Computed values

interstitial H in amorphous In-Al-Zn oxide (In:Al:Zn = 3:1:2), 154-atom sample no. 6 / DD-PBE0 + transition-state theory with r2SCAN prefactors (remark: a learned potential made the glass; the activation energy is too high, to judge by measurements on In-Ga-Zn oxides) / common logarithm of the defect's diffusion coefficient in cm² s⁻¹, charge state +1, 100 °C: -15.4 / common logarithm of the defect's diffusion coefficient in cm² s⁻¹, charge state +1, 200 °C: -12.5 / common logarithm of the defect's diffusion coefficient in cm² s⁻¹, charge state +1, 300 °C: -10.7 / common logarithm of the defect's diffusion coefficient in cm² s⁻¹, charge state +1, 400 °C: -9.4
Cu (Fm-3m), Au impurity on the (111) surface, Au adatom at an hcp hollow site on the terrace, unreconstructed vicinal (557) surface, A-type steps, terrace width 12.4 Å, one Au per 7.6 Å of step length / GGA-PBEsol / vertical distance above the unrelaxed terrace plane: 1.97 Å / closest Au-Cu contact: 2.49 Å
transfer of the cyclic CCHCHCHCH ligand from adsorbed Pt(cyclo[CCHCHCHCH])(CH3)3 to the Pt(111) surface, giving Pt(CH3)3* and cyclo[CCHCHCHCH]* / harmonic transition-state theory on RPBE//rev-vdW-DF2 (remark: the saddle has no imaginary mode on a rigid slab) / log₁₀(k_−1/s⁻¹), reverse step, per site with θ = 1 for each reacting adsorbate, T = 300 °C: 9.7
bond-breaking step COOH* → CO* + OH* on C54-TiSi2(131) (a < b < c) terminated in Si/Ti / rev-vdW-DF2 (remark: this method missed its lab check) / forward activation barrier from the adsorbed reactant: 0.48 eV
amorphous 1:3:6 indium-gallium-zinc oxide, H atom (neighbours Ga at 1.60 Å (which has 3 O), Zn at 1.93 Å (3 O); nearest O at 2.55 and 2.61 Å) at an O vacancy holding two H (charge 0; as two H on metals; the missing O was bonded to 2 Ga and 1 Zn; nearest metals Ga at 1.8 Å, Ga at 1.9 Å, Zn at 2.5 Å, Ga at 2.6 Å and Zn at 3.2 Å) / r²SCAN (remark: such values missed their lab check, which had only other elements; a learned potential made the glass) / ²H QCC (C_Q): 0.062 MHz / quadrupolar asymmetry parameter ηQ: 0.34
hydroxylated monoclinic ZrO2(-111) surface (4.5 bridging OH/nm²), C atom (bonded to 2 H, C and I) of intact adsorbed EtI, adsorption density 0.75 nm⁻² / HSE06 ΔSCF on r2SCAN+rVV10 geometries (remark: not checked against measurements) / core-level C 1s binding-energy shift (relative to C bonded to 2 H, C and I in gaseous EtI): -0.89 eV
(111) face of silicon whose topmost atoms each carry a single chlorine atom, Al atom (in C4H10AlO; bonded to O and C, and to Cl of the surface) of reacted AlMe2(OiPr) (split into C4H10AlClO (with Cl from the slab, with no bond to the surface) and CH3 (on Si)), adsorption density 0.87 nm⁻² / r2SCAN on r2SCAN+rVV10 geometries (remark: other products may be lower) / Bader atomic charge q(Al) in the electronic ground state: 2.33 e / Bader charge on core-ionised Al, counting the hole's positive charge: 2.49 e / number of electrons gained by the adsorbate on core-hole formation from Bader analysis, which overestimates the charge transfer: 0.32
wet-etch step in which HCl in water breaks the In-N bond of the InN cluster model In(OH)F(H2O)-NHIn(OH)2(H2O), extra explicit H2O: 3, etchant: 1 mol/L, preassociated, pathway: metal binds incoming ligand first / ωB97M-V/SMD//B3LYP-D4 (remark: this method missed its lab check; includes the metal's uptake of water; the metal may hold too few waters; forms with a further bridge, which can be much lower, were left out) / ΔGRC relative to isolated reactants (T = 25 °C): -95.1 kJ/mol / free energy at 25 °C of the intermediate with the bond unbroken and a new non-aqua ligand on the metal centre, relative to the isolated reactants: -113.6 kJ/mol / Gibbs energy of the In–N cleavage/H-transfer transition state TS2 at 25 °C relative to the reactants at infinite separation: -47.6 kJ/mol / ΔGPC relative to isolated reactants (T = 25 °C): -121.7 kJ/mol
2H-phase MoTe2 (P63/mmc) with 4.17% Hf-for-Mo substitution (dopant concentration 5.4×10²⁰ cm⁻³), bulk layered, fixed cell of the undoped crystal (r2SCAN+rVV10), periodic neutral dopants, C2v site, SOC excluded / LAK on r2SCAN+rVV10 geometries (remark: not checked against measurements; another form is close in energy, and other methods may prefer it; one dopant per cell can't show mixed charge states) / number of free carriers per dopant atom in the host bands: 0.00
tetragonal GeO2, Pd interstitial migration, path: the lowest for long-range travel along one line, charge 0 / HSE (remark: a rival form or path lies close; not checked against measurements) / pressure derivative of the migration barrier, dE_m/dP: 1.6 Å³ / dE_m/dε for in-plane biaxial strain, (001) plane (ε > 0 in tension): -127 meV/% / smallest signed change in migration barrier per unit tensile strain over all orientations, uniaxial stress along [100]: -49 meV/% / maximum strain derivative of the migration barrier over orientations, uniaxial stress along [100] (tensile strain positive): -21 meV/%
bare tetragonal SrTiO3(001), SrO-ended, ordered monolayer of the amine C12H27N (R-NH2 → RNH2*, R = dodecyl), 3.3 molecules/nm², 1 per cell / rev-vdW-DF2 (remark: this kind of calculation missed its lab check; such tilts were far too large) / tilt angle of the tails relative to the surface normal: 55 degrees
W adatom on Zr(0001) / transition-state theory on PBEsol (remark: the same calculation in r2SCAN+rVV10 missed its lab check on barriers; functionals disagree on its spin; the prefactor is assumed, and may be tenfold off) / surface exchange rate per path for the adatom at 25 °C: 6.7e+06 s⁻¹ / surface exchange rate per path for the adatom at 100 °C: 8.2e+07 s⁻¹ / surface exchange rate per path for the adatom at 250 °C: 1.4e+09 s⁻¹ / surface exchange rate per path for the adatom at 400 °C: 7e+09 s⁻¹
ZnO (P63mc), hexagonal wurtzite, stretched by the same strain along both axes in (0001), thickness unconstrained / r²SCAN (remark: on a coarse k-mesh that may miss the band edges) / Eg at σ_max(r2SCAN): 1.27 eV
sinoite (Si2N2O), substitutional F impurity at the O site (F_O), N↑ − N↓ equivalent to 0 μB at q = +1 and 1 μB at q = 0 / r²SCAN (remark: one charge is never the lowest (negative U); one vibration describes it poorly; from an extrapolated curve; such values missed their lab check) / Huang–Rhys factor S for relaxation in charge state 0 from the geometry of charge state +1: 75
SiHMe3 adsorbed on hydroxylated rutile SnO2(110), with 4.7 terminal OH and 4.7 bridging OH per nm², coverage 0.78 per nm², intact / HSE06-D3//r2SCAN+rVV10 (remark: not checked against measurements; depends on the slab's thickness; at best metastable, as a reacted form is lower in r2SCAN+rVV10) / E_ads (negative for stable adsorption): -0.48 eV
HfO2/SiO2 doped with La on (001)-oriented Si, Si atom (bonded to 3 O at 1.56 to 1.66 Å and 1 F at 1.66 Å; bonded to the added F; 0.6 Å into the amorphous HfO2 from the SiO2/HfO2 interface nearest the channel's upper face) at an O vacancy with added F (charge +1; at the SiO2/HfO2 interface nearest the channel's upper face) in a stack / PBEsol ΔSCF on HSE06 geometries (remark: atoms' shifts narrowly missed their lab check; one small model of the interface; a final state kept from drawing electrons into an empty level; the frozen core made Si's shifts 12% too large in test molecules; includes this model's interface dipole) / BE(Si 2p) − mean BE(Si 2p inside defect-free Si): 3.93 eV / silicon 2p chemical shift excluding final-state screening, referred to the average photoemission line inside the Si without the defect: 1.94 eV / final-state contribution to the Si 2p core-level shift relative to the mean line inside defect-free Si: 1.99 eV